| Crystal | Space group | System | measured | Theory | Remark | Result |
|---|---|---|---|---|---|---|
| rhombohedral In₂NAs | R3m | Hg atom occupying an In lattice site (3-fold site), 1/14 substitution | - | DFT-PBEsol | - | density of states within about 0.4 eV of the Fermi level 0.182 states/eV per atom |
| trigonal Co₂NiSi₆ | P3̄m1 | Fe atom occupying a Co lattice site, with 12.5% iron | - | DFT-r2SCAN | - | density of states within about 0.4 eV of the Fermi level 0.276 states/eV per atom |
| hexagonal Ti₇Nb₃Si₆ | P6̄2m | Ta atom occupying a Ti lattice site (8-fold site), with 14.3% tantalum | - | rVV10 | - | density of states within about 0.4 eV of the Fermi level 0.835 states/eV per atom |
| eta-AuSn₄ | Ccce | - | - | DFT-PBEsol | - | density of states within about 0.4 eV of the Fermi level 0.404 states/eV per atom |
| tetragonal MgCu₂ZrC₂ | P4/mmm | N atom occupying a C lattice site, with 25% nitrogen | - | DFT (LDA) | - | density of states within about 0.4 eV of the Fermi level 0.385 states/eV per atom |
| fcc Ni | - | - | ordered moment = 0.6 μB (fcc, for Ni, 0 K, neutron diffraction) | DFT-PBE | - | density of states within about 0.4 eV of the Fermi level 1.517 states/eV per atom; spin polarisation near the Fermi level -71.84 %; largest spin moment on one atom 0.707 μB |
| monoclinic Ta₂Nb₄CN₂ | C2 | - | - | WC | - | density of states within about 0.4 eV of the Fermi level 0.363 states/eV per atom |
| monoclinic Si₅C | C2/m | As atom occupying a Si lattice site (site 1 of 5), 1/20 substitution | - | DFT-PBE | - | density of states within about 0.4 eV of the Fermi level 0.142 states/eV per atom |
| WP2 | C2/m | neutral W vacancy, 36-atom cell | - | DFT-r2SCAN | - | density of states within about 0.4 eV of the Fermi level 0.282 states/eV per atom |
| trigonal Bi₂Se | P3̄m1 | Fe atom occupying a Bi lattice site (site 3 of 4), with 12.5% iron | - | vdW-DF | - | density of states within about 0.4 eV of the Fermi level 0.628 states/eV per atom; spin polarisation near the Fermi level -25.39 %; net spin moment of the cell 2.521 μB; largest spin moment on one atom 2.516 μB |
| Ag3Ir | Pm-3m | - | - | DFT-PBE | - | density of states within about 0.4 eV of the Fermi level 0.780 states/eV per atom; Drude plasma energy (mean over directions) 5.505 eV; resistivity times mean free path, ρλ (mean over directions) 8.771 10⁻¹⁶ Ω m²; energy of mixing from Ir and Ag in the Fm-3m structure 411.3 meV/atom |
| tetragonal La₆PbSn | P4/mmm | Ca atom occupying a La lattice site (next to 8 La, 2 Pb and 2 Sn), with 4.17% calcium | - | DFT-PBE | - | density of states within about 0.4 eV of the Fermi level 1.223 states/eV per atom |
| trigonal ordered SnS₁.₅Te₀.₅ | P3m1 | - | - | r2SCAN+D3(BJ) | - | density of states within about 0.4 eV of the Fermi level 0.195 states/eV per atom |
| tetragonal Ag₃Al₄ | I4/mmm | - | - | DFT (LDA) | doubtful | density of states within about 0.4 eV of the Fermi level 0.304 states/eV per atom |
| CoTe | P63/mmc | (11-20) surface, 5.9 Å film | - | DFT-PBE | - | density of states within about 0.4 eV of the Fermi level 1.013 states/eV per atom |
| WNbO4 | P-6m2 | neutral Nb interstitial, 24-atom cell | - | optB88-vdW | - | density of states within about 0.4 eV of the Fermi level 0.234 states/eV per atom |
| B2 ScAl | Pm3̄m | Ta atom occupying a Sc lattice site, 1/16 substitution | - | LDA (VWN) | - | density of states within about 0.4 eV of the Fermi level 0.594 states/eV per atom |
| hexagonal Ti₂InN | P6₃/mmc | - | - | DFT-PBEsol | - | density of states within about 0.4 eV of the Fermi level 0.513 states/eV per atom |
| Ag3Au2InSn2 | Pm | Pd substituting for Ag (12-fold site), 16.7% Pd | - | DFT-PBE | doubtful | density of states within about 0.4 eV of the Fermi level 0.309 states/eV per atom |
| WVS4 | P-6m2 | - | - | PBE+D3(BJ) | - | density of states within about 0.4 eV of the Fermi level 0.294 states/eV per atom; spin polarisation near the Fermi level -19.38 %; largest spin moment on one atom 0.695 μB |
| hexagonal BaFe₂Al₉ | P6/mmm | neutral Al vacancy defect (2-fold site), 24-atom supercell | - | DFT-PBEsol | - | density of states within about 0.4 eV of the Fermi level 0.605 states/eV per atom; spin polarisation near the Fermi level -12.23 %; net spin moment of the cell 1.719 μB; largest spin moment on one atom 1.125 μB |
| tetragonal Cu₂TlTe₂ | I4/mmm | neutral Cu-on-Tl antisite defect, 25-atom supercell | - | DFT (LDA) | - | density of states within about 0.4 eV of the Fermi level 0.365 states/eV per atom |
| ZnAl2 | P-3m1 | neutral C interstitial, 24-atom cell | - | DFT (LDA) | - | density of states within about 0.4 eV of the Fermi level 0.310 states/eV per atom |
| HfZrSe2Te2 | P2/m | neutral Zr vacancy, 24-atom cell | - | PBE+D3(BJ) | - | density of states within about 0.4 eV of the Fermi level 0.374 states/eV per atom |
| rhombohedral Zr₄C₃N | R3̄m | O atom occupying a N lattice site, 1/4 substitution | - | DFT-PBEsol | - | density of states within about 0.4 eV of the Fermi level 0.199 states/eV per atom |
| monoclinic ZrTi₂PtSi₄ | Pm | Al atom occupying a Si lattice site (site 1 of 4), 1/16 substitution | - | DFT-PBEsol | - | density of states within about 0.4 eV of the Fermi level 0.592 states/eV per atom |
| NiAl5 | C2/m | under +4.5% of biaxial strain in the (001) plane ({111} on the underlying cubic axes) | - | DFT-r2SCAN | - | density of states within about 0.4 eV of the Fermi level 0.393 states/eV per atom |
| pyrite-type OsS2 | Pa-3 | - | - | DFT-PBE | doubtful: the average over energy may be far from the value at the Fermi level itself, and can even change the other way | density of states within about 0.4 eV of the Fermi level 0.045 states/eV per atom |
| trigonal NbWS₃Se | P3m1 | As atom occupying a Se lattice site, with 11.1% arsenic | - | r2SCAN+D3(BJ) | doubtful | density of states within about 0.4 eV of the Fermi level 0.435 states/eV per atom |
| hexagonal InAl₃C₃ | P6̄m2 | neutral Al-on-In antisite defect, 28-atom supercell | - | WC | - | density of states within about 0.4 eV of the Fermi level 0.228 states/eV per atom |
| cubic Zr₄H₇O | P4̄3m | neutral Zr vacancy defect, 24-atom supercell | - | DFT (LDA) | doubtful | density of states within about 0.4 eV of the Fermi level 0.261 states/eV per atom |
| cubic Al₇Mo | Pm3̄ | - | - | DFT-PBE | - | density of states within about 0.4 eV of the Fermi level 0.302 states/eV per atom |